formula  symmetry  theory  result
Hf3Pd2Si4  C2/m  DFT (r2SCAN)  Hf 5d electron count per atom (filled states) 3.2; normalized first moment of the occupied Hf 5d projected density of states about EF -2.85 eV; Pd 4d electron count per atom (filled states) 9.2; normalized first moment of the occupied Pd 4d projected density of states about EF -4.61 eV; Si 3p electron count per atom (filled states) 2.9; normalized first moment of the occupied Si 3p projected density of states about EF -4.28 eV
GaRh2Zn  Fm-3m  DFT (r2SCAN)  calculated band gap 0.0 eV
Sr8AuN2  C2/m  r2SCAN+rVV10  E_form -0.4 eV per atom
Cu3GeSe2S2  Fmm2  DFT (r2SCAN)  absorptive part of the interband relative permittivity at 3 eV 4.2; absorptive part of the interband relative permittivity at 5 eV 6.9
O6SbTaTi  P-31c  DFT (r2SCAN)  electron effective mass in the ab plane 1.2 m_0; effective electron mass in the c direction 0.67 m_0
LaGaTe2  R-3m  r2SCAN+rVV10 shifted to the HSE06 gap  long-wavelength index of refraction 3.20; optical dielectric constant 10.2; 589 nm refractive index 3.98; static electronic birefringence 0.020; birefringence at 589 nm 0.022; direct absorption edge (α = 1 μm⁻¹) 1.90 eV
PoS2Y2  P-3m1  r2SCAN+rVV10  S quadrupolar coupling magnitude 2.00 MHz; highest zero-field quadrupole resonance frequency of the S nuclei 0.998 MHz
NbVCu2Si4  P4mm  DFT (r2SCAN)  Nb 4d electron count per atom (filled states) 4.7; normalized first moment of the occupied Nb 4d projected density of states about EF -2.90 eV; V 3d electron count per atom (filled states) 4.2; normalized first moment of the occupied V 3d projected density of states about EF -2.13 eV; Cu 3d electron count per atom (filled states) 9.7; normalized first moment of the occupied Cu 3d projected density of states about EF -4.09 eV
CN2Ti4  Cmcm  DFT (r2SCAN)  incompressibility 250 GPa
Cd3Cl2O2  P21/c  r2SCAN shifted to the HSE06 gap  long-wavelength index of refraction 1.98; optical dielectric constant 3.92; 589 nm refractive index 2.04; static electronic birefringence 0.046; birefringence at 589 nm 0.037; Abbe no. 19
Ag3AsCa2O6  C2/m  hybrid DFT (HSE06)  calculated band gap 2.3 eV
Br6FeHf  C2/c  r2SCAN+U+rVV10  ⟨V_Bader⟩(Fe) 11.8 Å³; ⟨V_Bader⟩(Hf) 12.4 Å³; ⟨V_Bader⟩(Br) 34.8 Å³